With PBE0, we obtain for an Ag-on-Sr substitution (AgSr) in SrBa2TeO6 (space group R-3) (1 of 4 replaced) a computed largest Eg near the Fermi energy of 3.296 eV, a net magnetic moment of the simulation cell (spin only) of 1 μB and a largest local magnetic moment (spin contribution) of 0.413 μB.
Calculations on Sr4NiS6 (space group R-3c) with HSE06 hybrid DFT yield a directionally averaged hole effective mass (harmonic mean) of 0.664 mₑ.